DFT results

When BaMoS4 (space group I41/a) (-3% uniaxial strain along [001], other dimensions held) is calculated with TPSS, the conduction-band effective mass is 1.24 m₀.